CrGeTe2 (Pnnm) was studied in DFT (PBE), where its mean atomic volume equals 25.5 A^3/atom.
Within MACE-MPA-0 (machine-learned potential), P on the O site (4-fold site) in tetragonal ordered SrHf0.5Ti0.5O3 (No. 87) (1 in 24) is found to have a substitution energy E_sub of 7.29 eV.
Within PBE+D3, monoclinic Te11Se (No. 5) is found to have a calculated bandgap of 0.00 eV.
A (100)-oriented film of NbSiAs (about 10 Å thick, with Sn for the outermost As) was studied in DFT (PBEsol), where its workfunction equals 4.47 eV.
rhombohedral lanthanum oxyfluoride was studied in DFT (r2SCAN), where its unit-cell parameter a equals 4.049 Å and its lattice parameter c equals 20.22 Å. Measurements on LaOF (R-3m) find a = 4.051, c = 20.21 Å (rhombohedral, hexagonal axes).
The (010) surface of NiCu2 (Immm) (14.1 Å film) was studied in vdW-DF-cx, where its electronic density of states near the Fermi level (within about 0.2 eV) equals 0.750 states/eV per atom.
monoclinic SnSSe (No. 11) was studied in HSE06@PBE, where its calculated minimum direct band gap equals 1.675 eV.
The (001) surface of TiW2 (C2/m) (9.0 Å film) was studied in DFT (PBE), where its workfunction equals 3.26 eV.
tetragonal YLuB4C4 (No. 83) was studied in PET-MAD-S 1.6 (machine-learned potential), where its mean atomic volume equals 10.0 A^3/atom.
Neutral As on the Sb site (site 1 of 3) in trigonal ordered AlP0.375As0.25Sb0.375 (No. 156) (48-atom cell) was studied in HSEsol, where its calculated widest band gap in the vicinity of the Fermi level equals 0.741 eV and its calculated highest occupied to lowest unoccupied eigenvalue gap equals 0.741 eV.
Within PBE+D3(BJ), a 2D slab of BeZnSi2C2S2 is found to have an electronic density of states near the Fermi level (within about 0.4 eV) of 0.152 states/eV per atom.
Within DFT (LDA), monoclinic PdNiSi2 (No. 11) (remark: doubtful: it includes the strain energy of another functional's geometry) is found to have an E_form of -0.58 eV per atom.
a MnP-type nickel germanide(100) slab (5.4 Å film) was studied in DFT (LDA), where its electronic density of states near the Fermi level (within about 0.2 eV) equals 0.690 states/eV per atom.
a trigonal Ti3CN2(10-10) slab (No. 164) (10.5 Å film) was studied in DFT (PBEsol) (remark: doubtful: it includes the strain energy of another functional's geometry), where its surface formation energy equals 3.44 J/m^2.
Within PBE+D3(BJ), a 2D slab of monoclinic ScBiSb2Se3Te3 (No. 6) (1 layer) (remark: doubtful) is found to have an ionization potential of 5.48 eV.
a tetragonal ordered Hf0.5Ti0.5N(110) slab (No. 123) (6.6 Å film) was studied in DFT (PBEsol), where its electronic density of states near the Fermi level (within about 0.2 eV) equals 0.413 states/eV per atom.
Cs2TlGaCl3F3 (R3m) was studied in DFT (PBE) (remark: doubtful: the cell and its end members may not have kept one structure), where its E_mix (ref. Cs2Tl2Cl3F3 and Cs2Ga2Cl3F3, both R3m) equals 137.6 meV per atom.
The (010) surface of In2SbBi (P21/m) (7.2 Å film) was studied in DFT (PBEsol), where its surface formation energy equals 0.48 J/m^2.
orthorhombic TiW (No. 65) was studied in EAM (force field), where its mean atomic volume equals 16.8 A^3/atom.
Within PET-OMat-S (machine-learned potential), a neutral K vacancy in cubic potassium hexabromoosmate(IV) (K2OsBr6) (No. 225) (36-atom cell, from the pure elements) is found to have an E_f of 3.27 eV.
Tl on the Hg site (site 4 of 4) in orthorhombic ordered Cd0.2Hg0.8Se0.8Te0.2 (No. 44) (1 in 12) was studied in DFT (PBE), where its unit-cell parameter a equals 4.503 Å, its unit-cell parameter b equals 4.503 Å, its lattice parameter c equals 31.71 Å, its mean distance between the dopant and its 4 nearest neighbours equals 2.883 Å and its relative change in volume per atom equals 1.440 %.
Within DFT (PBEsol), Mn2IrGe (F-43m) is found to have a mean atomic volume of 12.5 A^3/atom.
The (110) surface of BN (F-43m) (12.8 Å film) was studied in non-SCC DFTB+LJ (tight binding), where its surface formation energy equals 1.73 J/m^2.
Within rSCAN, a 2D slab of ordered Mo0.25W0.75Te2 is found to have an electronic density of states near the Fermi level (within about 0.4 eV) of 0.191 states/eV per atom.
Ca substituting for Y in YB6 (Pm-3m) (1 in 4) was studied in DFT (PBEsol), where its electronic density of states near the Fermi level (within about 0.4 eV) equals 0.108 states/eV per atom.
Within DFT (r2SCAN), a B2 rhodium aluminide(110) slab (No. 221) (4.2 Å film) is found to have an electronic density of states near the Fermi level (within about 0.2 eV) of 0.540 states/eV per atom.
A 2D slab of monoclinic BiSb3S3Te3 (No. 8) (1 layer) was studied in PBEsol+D3(BJ), where its calculated bandgap equals 0.88 eV.
MgCdZn2O4 (Amm2) was studied in DFT (PBEsol), where its mean atomic volume equals 13.4 A^3/atom.
Within DFT (PBEsol), P on the S site in tetragonal cuprous sulfide (Cu2S) (No. 141) (under +0.75% of biaxial strain in the (001) plane, 1 in 8) is found to have a substitution energy E_sub of 0.78 eV.
Within optB88-vdW, MoO3 (Pm-3m) (remark: doubtful) is found to have an electronic density of states near the Fermi level (within about 0.4 eV) of 0.202 states/eV per atom.
a theta-aluminium oxide(001) slab (10.9 Å film) was studied in PET-OMAD-S (machine-learned potential), where its surface formation energy equals 1.66 J/m^2. Experimentally, Al2O3 (phase not stated) has a mean surface energy of 0.905 J/m² (polycrystal).
Within SevenNet-l3i5 (machine-learned potential), a neutral H interstitial in Hf2Zr2TiN5 (R3m) (40-atom cell, from the pure elements) is found to have an E_f of 1.24 eV.